Within HSE06 on r²SCAN geometries, an O atom (bonded to 2 In and 1 Zn; 3.64 Å from the defect) at an O vacancy holding one H (charge +1; as H on metal; the missing O was bonded to 3 In and 1 Zn; nearest metals In at 2.1 Å, In at 2.3 Å, In at 2.4 Å, Zn at 2.4 Å and Zn at 3.0 Å) in glassy InGaZnO4 (remark: such values missed their lab check; a learned potential made the glass) is found to have a ¹⁷O quadrupole coupling C_Q (eQV_zz/h) of 5.09 MHz.